{"compound": "AuBaMg", "space_group": "P-62m", "method": "r²SCAN", "mean atomic volume [Å³ per atom]": 29.6}
{"compound": "Nb₄Ni", "space_group": "Fmmm", "method": "PBEsol", "calculated electronic band gap [eV]": 0.00}
{"compound": "ordered Cs₀.₅Rb₀.₅CdSb", "space_group": "P-3m1", "system": "bismuth-for-antimony substitution, 1 in 8", "method": "r²SCAN+D3(BJ)", "remark": "doubtful: it includes the strain energy of another functional's geometry", "ΔE_sub [eV]": 0.33}
{"compound": "Cd₃Hg₉Mg₃P₂Te₁₃", "space_group": "P1", "system": "far pair", "method": "HSE06", "remark": "doubtful: it includes the strain energy of another functional's geometry", "defect–defect interaction energy (negative if attractive) [eV]": -0.245}
{"compound": "Ca₂NiZn₇", "space_group": "P-4m2", "system": "neutral zinc vacancy (site 1 of 5), 30-atom cell", "method": "OFR2", "mean density of states in a window of roughly ±0.4 eV centred on E_F [states/eV per atom]": 0.450}
{"compound": "haydeeite (Cl₂Cu₃H₆MgO₆)", "system": "neutral copper vacancy, 36-atom cell", "method": "HISS", "calculated occupied-unoccupied gap [eV]": 0.910, "net spin magnetisation per cell [Bohr magnetons]": 3, "largest atomic spin magnetic moment [Bohr magnetons]": 0.798}
{"compound": "MoSi₈VW₂", "space_group": "P4/mmm", "method": "r²SCAN", "mean density of states in a window of roughly ±0.4 eV centred on E_F [states/eV per atom]": 0.216}
{"compound": "SnTi₂Zn", "space_group": "P4/mmm", "system": "neutral titanium vacancy, 32-atom cell", "method": "PBEsol", "mean density of states in a window of roughly ±0.4 eV centred on E_F [states/eV per atom]": 0.835}
{"compound": "Li2PtF6", "space_group": "P42/mnm", "system": "(100) surface, 7.0 Å film", "method": "HISS", "electron affinity [eV]": 8.22}
{"compound": "GaN₄PZn₂", "space_group": "I-4", "method": "r²SCAN", "CBM effective mass [m0]": 0.29}
{"compound": "Nb₄O₁₂Sr₃", "space_group": "Im-3", "method": "HSEsol", "mean density of states in a window of roughly ±0.4 eV centred on E_F [states/eV per atom]": 0.141}
{"compound": "GaMn₈Ti₃", "space_group": "P3m1", "system": "magnesium-for-titanium substitution (next to 12 Mn and 4 Ti), 1 in 9", "method": "MACE-MPA-0 (machine-learned potential)", "ΔE_sub [eV]": 1.62}